Computed values

compound, symmetry, case, theory, remark, result
MgPd2Ga, Fm-3m, "neutral Ga-on-Mg antisite, 32-atom cell", PBEsol, -, "near-Fermi-level density of states (DOS, window half-width ≈ 0.4 eV) 0.386 states/eV per atom"
monoclinic Fe11Si, No. 12, "iron-site cobalt (site 1 of 5), 1 in every 33 substituted", HSE06, -, "near-Fermi-level density of states (DOS, window half-width ≈ 0.4 eV) 0.381 states/eV per atom; near-EF spin polarization -37.37 %; net μ_spin per cell 91.06 Bohr magnetons; maximum atom-resolved spin moment 3.064 Bohr magnetons"
orthorhombic Sc2ZrNiCu2Al2Ga, No. 38, -, r2SCAN, -, "near-Fermi-level density of states (DOS, window half-width ≈ 0.4 eV) 0.517 states/eV per atom; E_mix (ref. Sc2ZrNiCu2Al3 and Sc2ZrNiCu2Ga3, both Amm2) -0.677 meV per atom"
tetragonal Mg14InGa, No. 123, "gallium-site lead, 1 in every 4 substituted", HSE06, doubtful, "near-Fermi-level density of states (DOS, window half-width ≈ 0.4 eV) 0.339 states/eV per atom"
orthorhombic HfTaW2Si2, No. 42, "tungsten-site titanium, 25% Ti doping", r2SCAN, -, "near-Fermi-level density of states (DOS, window half-width ≈ 0.4 eV) 0.601 states/eV per atom"
trigonal Hf3RhCo2Al3, No. 157, -, r2SCAN+rVV10, -, "near-Fermi-level density of states (DOS, window half-width ≈ 0.4 eV) 0.628 states/eV per atom"
orthorhombic TaW5Mo6, No. 71, "neutral tungsten antisite on the molybdenum site (next to 2 Ta and 6 W), 24 atoms/cell", r2SCAN, -, "near-Fermi-level density of states (DOS, window half-width ≈ 0.4 eV) 0.447 states/eV per atom"
LaRuPd2Al4, R-3m, "neutral N interstitial, 32-atom cell", MS0, -, "near-Fermi-level density of states (DOS, window half-width ≈ 0.4 eV) 0.353 states/eV per atom"
tetragonal Ca4Ga8Sn3Ge, No. 139, -, r2SCAN, -, "near-Fermi-level density of states (DOS, window half-width ≈ 0.4 eV) 0.424 states/eV per atom; E_mix (ref. CaGa2Sn and CaGa2Ge, both P4/mmm) -1.152 meV per atom"
Ba2HfMoO6, Fm-3m, "neutral Mo-on-Hf antisite, 40-atom cell", r2SCAN, doubtful, "near-Fermi-level density of states (DOS, window half-width ≈ 0.4 eV) 0.350 states/eV per atom; near-EF spin polarization 51.29 %; net μ_spin per cell 5.864 Bohr magnetons; maximum atom-resolved spin moment 1.205 Bohr magnetons"
trigonal Ni2AuInSb, No. 156, -, PBEsol, -, "near-Fermi-level density of states (DOS, window half-width ≈ 0.4 eV) 0.436 states/eV per atom"
monoclinic Mg2Pd3Pb, No. 12, -, rev-vdW-DF2, -, "near-Fermi-level density of states (DOS, window half-width ≈ 0.4 eV) 0.381 states/eV per atom"
trigonal Mo3RuC2N2, No. 164, "molybdenum-site tungsten (next to 3 C and 3 N), 1 in every 12 substituted", r2SCAN, -, "near-Fermi-level density of states (DOS, window half-width ≈ 0.4 eV) 0.534 states/eV per atom"
Mo2V2S5Te3, P3m1, -, N12, -, "near-Fermi-level density of states (DOS, window half-width ≈ 0.4 eV) 0.484 states/eV per atom; near-EF spin polarization -12.89 %; maximum atom-resolved spin moment 0.601 Bohr magnetons"
orthorhombic Co4ZrNbGe4, No. 65, -, LDA, -, "near-Fermi-level density of states (DOS, window half-width ≈ 0.4 eV) 0.751 states/eV per atom"
D019 Mg3Y, No. 194, "neutral magnesium antisite on the yttrium site, 24 atoms/cell", r2SCAN, -, "near-Fermi-level density of states (DOS, window half-width ≈ 0.4 eV) 0.661 states/eV per atom"
tetragonal MgCu2SbS4, No. 121, "neutral vacant copper site, 32 atoms/cell", v2-sregTM, -, "near-Fermi-level density of states (DOS, window half-width ≈ 0.4 eV) 0.314 states/eV per atom"
tetragonal ZrNi2Si2, No. 139, "zirconium-site yttrium, 1 in every 5 substituted", HISS, -, "near-Fermi-level density of states (DOS, window half-width ≈ 0.4 eV) 0.333 states/eV per atom"
trigonal Fe6Ga2B, No. 157, "gallium-site tin, 1 in every 6 substituted", HSE06, -, "near-Fermi-level density of states (DOS, window half-width ≈ 0.4 eV) 0.323 states/eV per atom; near-EF spin polarization -27.51 %; net μ_spin per cell 48.02 Bohr magnetons; maximum atom-resolved spin moment 2.990 Bohr magnetons"
tetragonal BaTi4O6, No. 123, "neutral vacant titanium site (5-fold site), 33 atoms/cell", r2SCAN+D3(BJ)-ATM, -, "near-Fermi-level density of states (DOS, window half-width ≈ 0.4 eV) 0.353 states/eV per atom"
Pt, Fm-3m, "Ir substituting for Pt, 1 in 27", PBEsol, -, "near-Fermi-level density of states (DOS, window half-width ≈ 0.4 eV) 1.505 states/eV per atom"
Cr3Si-type Mo3Sn, -, "tin-site iridium, 1 in every 8 substituted", r2SCAN, -, "near-Fermi-level density of states (DOS, window half-width ≈ 0.4 eV) 0.595 states/eV per atom"
SrMoF6, R-3, "Bi substituting for Mo, 1 in 4", r2SCAN, "doubtful: the cells may differ in a second way, such as a distortion that only some of them made, so their differences needn't come from the stated change", "near-Fermi-level density of states (DOS, window half-width ≈ 0.4 eV) 0.252 states/eV per atom"
orthorhombic Co3NiSi2, No. 31, "cobalt-site palladium (site 2 of 3), 1 in every 12 substituted", PBEsol, -, "near-Fermi-level density of states (DOS, window half-width ≈ 0.4 eV) 0.792 states/eV per atom; near-EF spin polarization -20.48 %; net μ_spin per cell 5.178 Bohr magnetons; maximum atom-resolved spin moment 0.596 Bohr magnetons"
tetragonal La2Ni4GaSi3, No. 115, -, HSE06, -, "near-Fermi-level density of states (DOS, window half-width ≈ 0.4 eV) 0.515 states/eV per atom"
orthorhombic Co2PdNi5, No. 55, "neutral palladium antisite on the cobalt site, 32 atoms/cell", r2SCAN, -, "near-Fermi-level density of states (DOS, window half-width ≈ 0.4 eV) 1.095 states/eV per atom; near-EF spin polarization -75.65 %; net μ_spin per cell 30.57 Bohr magnetons; maximum atom-resolved spin moment 2.136 Bohr magnetons"
rhombohedral Ba2Pt6BGe, No. 166, "boron-site oxygen, 1 in every 4 substituted", HSE06, doubtful, "near-Fermi-level density of states (DOS, window half-width ≈ 0.4 eV) 0.228 states/eV per atom"
orthorhombic W2TiHf2N5, No. 44, -, PBEsol, -, "near-Fermi-level density of states (DOS, window half-width ≈ 0.4 eV) 0.344 states/eV per atom"
trigonal TaWSe2Te2, No. 156, "selenium-site chlorine (site 2 of 4), 1 in every 12 substituted", TM, -, "near-Fermi-level density of states (DOS, window half-width ≈ 0.4 eV) 0.403 states/eV per atom"
tetragonal Cu2SiTe4, No. 121, "tellurium-site iodine, 5% I doping", HSE06, -, "near-Fermi-level density of states (DOS, window half-width ≈ 0.4 eV) 0.497 states/eV per atom"
rhombohedral Mn2Ni3Ge, No. 166, "neutral oxygen interstitial defect, 24 atoms/cell", PBEsol, -, "near-Fermi-level density of states (DOS, window half-width ≈ 0.4 eV) 0.707 states/eV per atom; near-EF spin polarization -17.84 %; net μ_spin per cell 31.63 Bohr magnetons; maximum atom-resolved spin moment 3.579 Bohr magnetons"
cubic NbV4In, No. 216, -, r2SCAN-L, -, "near-Fermi-level density of states (DOS, window half-width ≈ 0.4 eV) 1.241 states/eV per atom"